DFT results

Compound; Case; Functional; Remark; Transition level above valence band of SnO (+2/0) [eV]
a regular Sn-Al bond with added 2 H near the interface of amorphous Al2O3 on SnO(001); 0.7 Å into the SnO from interface 1; HSE06+D3(BJ); "one site in one model; one charge is only metastable; the passivant doesn't stay bonded at the defect; the defect moves or rebonds away from this site; this method missed its lab check"; 1.01